Calculated properties

With PBEsol ΔSCF on r²SCAN+rVV10 geometries, we obtain for a surface Al atom (bonded to 3 O, and to N of the adsorbate; 0.4 Å above the adsorbate-free surface's top heavy atom) beside intact adsorbed NH on bare α-Al2O3(0001) (coverage 0.73 per nm²) (remark: its calibration, in a metal, may not carry over) an Al 2p3/2 binding energy (referenced to the vacuum level of the adsorbate-free surface, calibrated to one measured line) of 78.52 eV.

With RPBE ΔSCF on r²SCAN+rVV10 geometries, we obtain for a surface Al atom (bonded to H and 8 Al; 0.3 Å above the adsorbate-free surface's top heavy atom) beside the adsorbed product of the step SiH4 → SiH3* + H* on bare Al(111) (coverage 0.91 per nm²) (remark: its lab check passed, but had no case like this; the product may have lower forms) an Al 2p3/2 core-level binding energy relative to EF (calibrated against one experimental peak) of 72.48 eV and an EB(Al 2p3/2) − EB(substrate Al 2p3/2) of -0.16 eV.

With r²SCAN ΔSCF on r²SCAN+rVV10 geometries, we obtain for a surface Al atom (bonded to H and 3 N; 0.1 Å above the adsorbate-free surface's top heavy atom) beside reacted SiH3(NMe2) (split into C2H8NSi (on Al and N) and H (on Al)) on bare AlN(10-10) surface (surface coverage 1.08 nm⁻²) (remark: its lab check passed, but had no case like this; its calibration, in a metal, may not carry over; other products may be lower) an Al 2p3/2 binding energy (referenced to the vacuum level of the adsorbate-free surface, calibrated to one measured line) of 78.04 eV.